the reaction chd* → cyclo[CH2CHCHCHCHCH]* + H* on Ir(111) precovered with 2.9 CH2CHCH2 per nm², 1.03 nm² cell, chd: 1,3-cyclohexadiene by RPBE//rev-vdW-DF2 (remark: the layer rearranges into a higher form than its reference, and a lower one may exist; any barrier to entering the layer is left out) → saddle-point energy with respect to the gaseous reactant 1.54 eV
aqueous-phase scission of the gallium–oxygen bond in GaF2(H2O)-OGa(OH)2(H2O) (a molecular model for Ga2O3) by H3PO4, 3 additional explicit water molecules, 1 M etchant, pathway in which the metal first binds the incoming group by PBE0-D3(BJ)/SMD//B3LYP-D4 (remark: this method missed its lab check; the metal has fewer neighbors than in many solids, so may react far more easily than its film; the metal may hold too few waters; ωB97M-V's barriers on metals are below measured ones; forms with a further bridge, which can be much lower, were left out) → Gibbs energy of activation at 25 °C taken as the largest increase from the reactants or any preceding minimum 32.4 kJ mol⁻¹, log10 of the reaction rate per bond in 1/s from the Eyring equation at 25 °C with 1 M etchant 7.1